With GGA-PBEsol, we obtain for a (111) film of Fr2PtI6 (about 13 Å thick (on the ordered crystal's own axes), with Cs for the outermost Fr) an electron affinity of 4.69 eV. Calculations on Mn substituting for Ag (site 2 of 4) in Ag4HgGe2S7 in Cc (1 in 8) with PBE0 (remark: doubtful) yield a calculated largest eigenvalue gap in the neighborhood of the Fermi level of 1.010 eV.